## GaN, doped with 10^17.85 cm⁻³ Mg, grown at 1050 °C with anion share 1 and 10^0 bar of hydrogen, annealed at 1050 °C
r²SCAN results
remark: hydrogen from H2 or its compound with the anion, whichever gives it the lower chemical potential
Fermi level position at 300 K: 0.178 eV
acceptor ionisation energy: 0.218 eV